Computed values

orthorhombic Ti4CN3 (Amm2); r2SCAN meta-GGA; density: 5.100 g/cm³; mean distance to the nearest neighbour: 2.141 Å; lattice constant a: 2.923 Å; lattice constant b: 5.402 Å; lattice constant c: 10.12 Å; mean distance from the Ti site to its 6 nearest neighbours: 2.162 Å
tetragonal Cs4CuAg3Po4 (I-42m); r2SCAN meta-GGA; density: 6.451 g/cm³; mean distance to the nearest neighbour: 3.211 Å; lattice constant a: 7.280 Å; lattice constant c: 17.05 Å; mean distance from Ag to its 4 nearest neighbours: 3.022 Å; mean distance from Cu to its 4 nearest neighbours: 2.882 Å
TiAuIn2 (P4/mmm); r2SCAN meta-GGA; density: 10.30 g/cm³; mean distance to the nearest neighbour: 2.976 Å; lattice constant a: 4.327 Å; lattice constant c: 4.087 Å; mean distance from the In site to its 12 nearest neighbours: 3.004 Å
PbMg3SSe3 (Pmm2); r2SCAN meta-GGA; density: 4.069 g/cm³; mean distance to the nearest neighbour: 2.582 Å; lattice constant a: 4.234 Å; lattice constant b: 9.015 Å; lattice constant c: 5.871 Å; mean distance from the Mg site to its 4 nearest neighbours: 2.554 Å
monoclinic ordered Mg0.5Cd0.5O (C2/c); DFT (PBEsol); density: 5.952 g/cm³; mean distance to the nearest neighbour: 2.097 Å; lattice constant a: 11.42 Å; lattice constant b: 3.069 Å; lattice constant c: 5.588 Å; β of the conventional cell: 106.0 °
monoclinic SnGe5SiC (Pm); DFT (PBEsol); density: 5.282 g/cm³; mean distance to the nearest neighbour: 2.221 Å; lattice constant a: 6.690 Å; lattice constant b: 3.876 Å; lattice constant c: 6.728 Å; β of the conventional cell: 109.9 °
monoclinic ZnB2O4 (C2/c); HSE06 hybrid DFT; density: 4.340 g/cm³; mean distance to the nearest neighbour: 1.533 Å; lattice constant b: 5.912 Å; lattice constant c: 4.362 Å; β of the conventional cell: 104.3 °; mean distance from the Zn site to its 6 nearest neighbours: 2.231 Å [experimental value: ZnB2O4 (phase not stated): density = 4.2 g/cm³ (single crystal)]
rhombohedral CuFe2IO6 (R3); HSE06 hybrid DFT; density: 5.640 g/cm³; mean distance to the nearest neighbour: 1.926 Å; lattice constant a: 5.401 Å; lattice constant c: 13.92 Å; mean distance from the Cu site to its 6 nearest neighbours: 2.441 Å
rhombohedral Ga5PN2Sb2 (R3m); r2SCAN meta-GGA; density: 5.509 g/cm³; mean distance to the nearest neighbour: 2.186 Å; lattice constant a: 3.768 Å; lattice constant c: 47.88 Å; mean distance from the N site to its 4 nearest neighbours: 2.150 Å
tetragonal AgBS2 (I-42d); r2SCAN meta-GGA; density: 4.712 g/cm³; mean distance to the nearest neighbour: 2.100 Å; lattice constant a: 5.491 Å; lattice constant c: 8.545 Å; mean distance from Ag to its 4 nearest neighbours: 2.550 Å
trigonal AlSbSiS (P3m1); r²SCAN+D3(BJ); density: 3.414 g/cm³; mean distance to the nearest neighbour: 2.422 Å; lattice constant a: 3.812 Å; lattice constant c: 8.072 Å; mean distance from the Sb site to its 3 nearest neighbours: 2.546 Å
rhombohedral ordered In0.25Al0.75P (R3m); r2SCAN meta-GGA; density: 3.047 g/cm³; mean distance to the nearest neighbour: 2.386 Å; lattice constant a: 3.946 Å; lattice constant c: 38.75 Å; mean distance from the P site to its 4 nearest neighbours: 2.420 Å
trigonal ordered LiNbSe1.5Te0.5 (P3m1); HSE06 hybrid DFT; density: 6.177 g/cm³; mean distance to the nearest neighbour: 2.640 Å; lattice constant a: 3.549 Å; lattice constant c: 13.90 Å; mean distance from the Te site to its 6 nearest neighbours: 2.838 Å
cubic Li2O (Fm-3m), +0.8% uniaxial strain parallel to [110]; DFT (PBEsol); density: 2.062 g/cm³; mean distance to the nearest neighbour: 1.978 Å; shortest distance from O to its first shell of neighbours: 1.978 Å; longest distance from O to its first shell of neighbours: 1.991 Å; mean transverse strain: -0.150 % [experimental value: unstrained Li2O (fluorite, Fm-3m): density = 2.01 g/cm³ (X-ray)]
tetragonal CaZnPN (P4/nmm); r2SCAN meta-GGA; density: 3.996 g/cm³; mean distance to the nearest neighbour: 2.008 Å; lattice constant a: 3.841 Å; lattice constant c: 8.476 Å; mean distance from the Zn site to its 4 nearest neighbours: 2.413 Å
tetragonal NaCaP (P4/nmm); HSE06 hybrid DFT; density: 1.830 g/cm³; mean distance to the nearest neighbour: 2.791 Å; lattice constant a: 4.978 Å; lattice constant c: 6.888 Å; mean distance from the Ca site to its 4 nearest neighbours: 2.849 Å